## BiC₂SnY₄ (11-20) surface [P-6m2, No. 187], 5.4 Å thick layer
r2SCAN meta-GGA results
density of states within about 0.2 eV of the Fermi energy: 0.564 states/eV per atom

## AlGa₂Zr [I-4m2, No. 119]
HISS results
density of states within about 0.2 eV of the Fermi energy: 0.227 states/eV per atom
⟨v_F⟩: 9.045 10⁵ m/s

## Si₂TaTi, (11-20) slab, around 7 Å thick, {110} surface in the parent cubic setting, substitutional Al on the outermost Si sites
r2SCAN+rVV10 results
density of states within about 0.2 eV of the Fermi energy: 0.817 states/eV per atom

## Zr4Ru [I4/m], (101) surface, 12.1 Å film
v2-sregTM results
density of states within about 0.2 eV of the Fermi energy: 1.079 states/eV per atom